Q: What does r2SCAN ΔSCF on HSE06 geometries give for an O atom (bonded to 2 Si at 1.60 to 1.61 Å with an angle of 164°; 3.5 Å from the defect's centre; 0.6 Å into the amorphous Si4O5N2 from the interface) at a Si dangling bond (backed by three Si, a model of the Pb1 centre) with added SH (charge 0; 0.4 Å into the Si from the interface) in a stack of Si4O5N2 on (001)-oriented Si (remark: atoms' shifts narrowly missed their lab check; one small model of the interface)?
A: The core-level O 1s binding-energy shift (relative to the same atom without the defect) is 0.11 eV.

Task: estimate the HSE06 ΔSCF on r2SCAN geometries result for N in an interstitial position neighboring Ti on the Hf site (N_{i}–Ti_{Hf}) in monoclinic HfO2 in P21/c (charge -1, on the O site with 3 Hf at 2.04 to 2.14 Å, atom: O with 1 N at 1.46 Å, 1 Ti at 1.95 Å and 2 Hf at 2.17 to 2.72 Å, part of the defect) (remark: such values missed their lab check).
Answer: core-level O 1s binding-energy shift (relative to the mean over O's sites in the perfect crystal) 0.92 eV

Q: What does HSE06 ΔSCF on r2SCAN+rVV10 geometries give for an O atom (bonded to 2 Si of the surface) of adsorbed atomic O on amorphous Si3N4 terminated with 4.3 F and 4.3 NH per nm² (surface concentration Γ = 0.86 nm⁻²) (remark: not checked against measurements; one small patch, and a learned potential made the glass; the surface is metastable, as it has a lower form; a bond of the surface opens)?
A: The core-level O 1s binding-energy shift (relative to O bonded to 2 H in gaseous H2O) is -2.65 eV.

Task: estimate the r2SCAN ΔSCF on HSE06 geometries result for an O atom (bonded to 2 Si at 1.72 to 1.77 Å and 1 Hf at 2.49 Å; 2.3 Å from the defect's centre; 0.6 Å into the amorphous HfO2 from the interface) at an O vacancy (charge 0; 1.0 Å into the amorphous HfO2 from the interface) in a stack of HfO2 on (001)-oriented Si (remark: atoms' shifts narrowly missed their lab check; one small model of the interface).
Answer: core-level O 1s binding-energy shift (relative to the mean line inside the amorphous HfO2 without the defect) 1.28 eV

Task: estimate the HSE06 ΔSCF on r2SCAN geometries result for Li on the Mg site neighboring Ga on the Mg site (Li_{Mg}–Ga_{Mg}) in cubic MgO in Fm-3m (charge 0, atom: O with 1 Ga at 1.99 Å, 4 Mg at 2.06 to 2.17 Å and 1 Li at 2.19 Å, 2.0 Å from the defect) (remark: such values missed their lab check).
Answer: core-level O 1s binding-energy shift (relative to the perfect crystal) 0.10 eV

Q: What does PBEsol ΔSCF on r2SCAN geometries give for Zn on the In site neighboring Ti on the In site (Zn_{In}–Ti_{In}) in c-In2O3 (charge 0, on the In site with 6 O at 2.18 Å and the In site with 6 O at 2.13 to 2.23 Å, atom: O with 1 Ti at 1.86 Å and 2 In at 2.15 to 2.26 Å, 1.9 Å from the defect) (remark: such values missed their lab check)?
A: The core-level O 1s binding-energy shift (relative to the perfect crystal) is -0.21 eV.

Q: What does PBEsol ΔSCF on HSE06 geometries give for an O atom (bonded to 3 Al at 1.79 to 1.96 Å; 4.8 Å from the defect's centre; 4.0 Å into the amorphous Al2O3 from the interface at the C face (000-1) of 4H-SiC) at an O vacancy (charge -2; 1.8 Å into the amorphous Al2O3 from the interface at the C face (000-1) of 4H-SiC) in a stack of Al2O3 film on (0001)-oriented 4H-SiC (remark: atoms' shifts narrowly missed their lab check; one small model of the interface)?
A: The core-level O 1s binding-energy shift (relative to the same atom without the defect) is -0.49 eV, the initial-state part of the O 1s shift (relative to the same atom without the defect) is -0.51 eV and the final-state (screening) part of the O 1s shift (relative to the same atom without the defect) is 0.02 eV.

Task: estimate the PBEsol ΔSCF on r2SCAN+rVV10 geometries result for an O atom (bonded to C, and to Ge of the surface) of intact adsorbed CF3COOH on p(2×2) asymmetric-dimer reconstruction of clean Ge(100) (surface concentration Γ = 0.78 nm⁻²) (remark: not checked against measurements).
Answer: core-level O 1s binding-energy shift (relative to O bonded to C in gaseous CF3COOH) -3.70 eV

Task: estimate the r2SCAN ΔSCF on HSE06 geometries result for an O atom (bonded to 1 Ga at 1.90 Å, 1 Zn at 1.99 Å and 1 Hf at 2.03 Å; 3.1 Å from the defect's centre; 0.2 Å into the amorphous InGa3Zn2O8 from the interface) at a Ga vacancy with added 3 H (charge 0; 2.5 Å into the amorphous InGa3Zn2O8 from the interface) in a stack of all-amorphous HfO2-on-InGa3Zn2O8 stack (remark: atoms' shifts narrowly missed their lab check; one small model of the interface).
Answer: core-level O 1s binding-energy shift (relative to the mean line inside the amorphous InGa3Zn2O8 without the defect) -0.66 eV

Task: estimate the r2SCAN ΔSCF result for an O atom (of a hydroxyl; neighbours Zn at 2.13 Å (which has 5 O), In at 2.21 Å (6 O), Zn at 2.21 Å (5 O); H at 0.965 Å; 0.96 Å from the defect) at interstitial H (charge -1; as a hydroxyl; nearest metals In at 2.7 Å, Zn at 2.7 Å, Zn at 2.7 Å, Ga at 2.9 Å and Zn at 3.0 Å) in amorphous oxide with a metal composition of In:Ga:Zn = 2:1:2 (remark: a learned potential made the glass; metals trap two of the electrons, and in HSE06 such forms are almost never as stable as charge +1; includes a lasting rearrangement of the glass; without the cell's charged background, about 0.2 eV higher per unit of positive charge).
Answer: core-level O 1s binding-energy shift (relative to its element's mean in the defect-free film) 1.07 eV

Task: estimate the PBEsol ΔSCF on HSE06 geometries result for an O atom (bonded to 3 Al at 1.82 to 2.11 Å; 4.7 Å from the defect's centre; 6.7 Å into the amorphous Al2O3 from the interface) at an O vacancy (charge +2; 3.8 Å into the amorphous Al2O3 from the interface) in a stack of Al2O3 on (001)-oriented Si (remark: atoms' shifts narrowly missed their lab check; one small model of the interface; includes a wider rearrangement of the stack; an unsure alignment; a final state kept from drawing electrons into an empty level).
Answer: core-level O 1s binding-energy shift (relative to the mean line inside the amorphous Al2O3 without the defect) 0.89 eV, initial-state part of the O 1s shift (relative to the mean line inside the amorphous Al2O3 without the defect) 1.24 eV and final-state (screening) part of the O 1s shift (relative to the mean line inside the amorphous Al2O3 without the defect) -0.35 eV

Q: What does PBEsol ΔSCF on r2SCAN+rVV10 geometries give for an O atom (bonded to P, and to Zr of the surface) of intact adsorbed BuPO3H2 on surface-hydroxylated m-ZrO2(-111) (4.5 OH_br/nm²) (surface concentration Γ = 0.75 nm⁻²) (remark: not checked against measurements; at best metastable, as a reacted form is lower)?
A: The core-level O 1s binding-energy shift (relative to O bonded to P in gaseous BuPO3H2) is -0.80 eV.

Task: estimate the r2SCAN ΔSCF result for an O atom (bonded to 1 Al at 1.84 Å and 3 W at 2.10 to 2.21 Å; 3.3 Å from the defect's centre; 1.3 Å outside the electrode's outer plane) at an O vacancy (1.4 Å outside the electrode's outer plane) in a stack of amorphous Al2O3 between W(110) electrodes with 6.2 more O per nm² (remark: atoms' shifts narrowly missed their lab check; one small model of the interface; the stack has a lower, rebuilt form).
Answer: core-level O 1s binding-energy shift (relative to the same atom without the defect) 0.08 eV

Q: What does r2SCAN ΔSCF give for an O atom (of a hydroxyl; neighbours Ga at 2.21 Å (which has 5 O), In at 2.22 Å (5 O), In at 2.32 Å (5 O); H at 0.979 Å; 0.98 Å from the defect) at an O vacancy holding two H (charge +2; as one H on metal and a hydroxyl; the missing O was bonded to 3 In; nearest metals In at 2.1 Å, In at 2.1 Å, In at 2.2 Å, In at 3.0 Å and In at 3.5 Å) in amorphous oxide with a metal composition of In:Ga:Zn = 4:1:1 (remark: a learned potential made the glass; the structure isn't a minimum in HSE06; without the cell's charged background, about 0.2 eV higher per unit of positive charge)?
A: The core-level O 1s binding-energy shift (relative to its element's mean in the defect-free film) is 2.02 eV.

Task: estimate the HSE06 ΔSCF on r2SCAN geometries result for Si on the B site neighboring O on the N site (Si_{B}–O_{N}) in hexagonal BN (at the measured lattice, charge -2, atom: O with 2 B at 1.35 to 1.52 Å, part of the defect) (remark: such values missed their lab check).
Answer: core-level O 1s binding-energy shift (relative to O on N's site at charge +1) -7.17 eV

Q: What does r2SCAN ΔSCF on HSE06 geometries give for an O atom (bonded to 1 S at 1.59 Å and 2 Al at 1.83 to 2.13 Å; bonded to the added S; 1.7 Å into the amorphous Al2O3 from the interface) at an O vacancy with added S (charge +6; 0.9 Å into the amorphous Al2O3 from the interface) in a stack of all-amorphous Al2O3-on-InGaZn4O7 stack (remark: atoms' shifts narrowly missed their lab check; one small model of the interface; includes a wider rearrangement of the stack; an unsure alignment; atoms move off their sites; the passivant doesn't stay bonded at the defect)?
A: The core-level O 1s binding-energy shift (relative to the mean line inside the amorphous Al2O3 without the defect) is 3.01 eV.

Task: estimate the PBEsol ΔSCF on r2SCAN+rVV10 geometries result for an O atom (in C2H7NOSb; bonded to H and Sb; accepting an H bond from O) of the adsorbed product of the step O-Sb(NMe2)2* + H2O → O-Sb(NMe2)(OH)* + HNMe2 (earlier: Sb(NMe2)3 binds at O-H and loses NMe2 as HNMe2) on α-cristobalite SiO2(101) surface with 4.9 single silanol groups per nm² (surface concentration Γ = 0.61 nm⁻²) (remark: not checked against measurements; the product may have lower forms; less sure, as electrons probably drifted into a level that the hole pulls down).
Answer: core-level O 1s binding-energy shift (relative to O bonded to 2 H in gaseous H2O) -1.69 eV

Task: estimate the PBEsol ΔSCF on r2SCAN geometries result for Ca on Ga's site next to Li on Ga's site in β-Ga2O3 in C2/m (charge -1, on the Ga site with 4 O at 1.84 to 1.87 Å and the Ga site with 6 O at 1.94 to 2.07 Å, atom: O with 1 O at 1.50 Å, 1 Li at 1.92 Å, 1 Ga at 2.01 Å and 1 Ca at 2.36 Å, 1.9 Å from the defect) (remark: such values missed their lab check; less sure, as charge may have moved towards the hole).
Answer: core-level O 1s binding-energy shift (relative to the same site in the perfect crystal) 1.07 eV and core-level O 1s binding-energy shift (relative to the mean over O's sites in the perfect crystal) 0.85 eV

Task: estimate the r2SCAN ΔSCF result for an O atom (neighbours Ga at 1.88 Å (which has 5 O), Zn at 1.99 Å (4 O), Ga at 2.09 Å (4 O), In at 2.24 Å (6 O); 3.84 Å from the defect) at interstitial H (charge -1; as H on metal; nearest metals Ga at 1.8 Å, In at 1.9 Å, Ga at 3.1 Å, Ga at 3.3 Å and Ga at 3.3 Å) in amorphous oxide with a metal composition of In:Ga:Zn = 1:3:2 (remark: not checked against measurements; a learned potential made the glass; usually not the lowest form at this charge; includes a lasting rearrangement of the glass; without the cell's charged background, about 0.2 eV higher per unit of positive charge).
Answer: core-level O 1s binding-energy shift (relative to its element's mean in the defect-free film) -0.01 eV

Task: estimate the LAK ΔSCF on r2SCAN geometries result for a hydroxyl's O at interstitial H (charge +1) in amorphous In-Zn oxide (In:Zn = 1:5) (remark: a learned potential made the glass; without the cell's charged background, about 0.2 eV higher per unit of positive charge; some sites include a lasting rearrangement of the glass).
Answer: core-level O 1s binding-energy shift (relative to its element's mean in the defect-free film, mean over 27 sites) 1.63 eV, core-level O 1s binding-energy shift (relative to its element's mean in the defect-free film, lowest of 27 sites) 0.90 eV, core-level O 1s binding-energy shift (relative to its element's mean in the defect-free film, highest of 27 sites) 2.64 eV, core-level O 1s binding-energy shift (relative to its element's mean in the defect-free film, mean over the 6 sites where it's bonded to 1 In and 2 Zn) 1.68 eV and core-level O 1s binding-energy shift (relative to its element's mean in the defect-free film, mean over the 19 sites where it's bonded to 3 Zn) 1.67 eV

Q: What does r2SCAN ΔSCF on r2SCAN+rVV10 geometries give for a surface O atom (bonded to 4 La; 1.1 Å below the adsorbate-free surface's top heavy atom) beside reacted EtSH (split into C2H5S (on La) and H (on O)) on clean h-La2O3(0001) surface (surface concentration Γ = 0.83 nm⁻²) (remark: its lab check passed, but had no case like this; the substrate's O line converged slowly; other products may be lower; a little less sure, as it converged slowly)?
A: The core-level O 1s binding-energy shift (relative to the substrate's own line) is -0.30 eV and the final-state (screening) part of the O 1s shift (relative to the substrate's own line) is 0.03 eV.

Q: What does r2SCAN ΔSCF give for Ca on Y's site next to Ge on Y's site in cubic Y2O3 in Ia-3 (charge 0, on the Y site with 6 O at 2.25 to 2.33 Å, atom: O with 1 Ge at 1.80 Å, 2 Y at 2.48 Å and 1 Ca at 2.62 Å, 1.8 Å from the defect) (remark: such values missed their lab check)?
A: The core-level O 1s binding-energy shift (relative to the perfect crystal) is 0.85 eV, the initial-state part of the O 1s shift (relative to the perfect crystal) is 0.82 eV and the final-state (screening) part of the O 1s shift (relative to the perfect crystal) is 0.03 eV.

Q: What does HSE06 ΔSCF on r2SCAN geometries give for an O atom (neighbours Ga at 1.82 Å (which has 4 O), Zn at 1.98 Å (4 O), Zn at 1.99 Å (4 O); 2.93 Å from the defect) at an O vacancy with one H 3.8 Å away (charge -1; as H on metal; the missing O was bonded to 1 In, 1 Ga and 2 Zn; the metals nearest to the vacant site are Zn at 1.6 Å, In at 1.6 Å, Zn at 2.1 Å, Zn at 2.4 Å and Ga at 2.9 Å) in amorphous oxide with a metal composition of In:Ga:Zn = 1:1:4 (remark: not checked against measurements; a learned potential made the glass; it may ionize in a larger cell; metals trap two of the electrons, and in HSE06 such forms are almost never as stable as charge +1; without the cell's charged background, about 0.2 eV higher per unit of positive charge)?
A: The core-level O 1s binding-energy shift (relative to its element's mean in the defect-free film) is 0.20 eV.

Q: What does r2SCAN ΔSCF give for an O atom (neighbours Ga at 1.81 Å (which has 4 O), Zn at 1.90 Å (4 O), Zn at 1.97 Å (4 O); 2.46 Å from the defect) at an O vacancy (charge 0; the missing O was bonded to 2 Ga and 2 Zn; nearest metals Ga at 1.5 Å, Zn at 1.6 Å, Zn at 2.3 Å, Ga at 2.7 Å and Ga at 3.5 Å) in amorphous In-Ga-Zn oxide (In:Ga:Zn = 1:3:6) (remark: not checked against measurements; a learned potential made the glass)?
A: The core-level O 1s binding-energy shift (relative to its element's mean in the defect-free film) is 0.00 eV.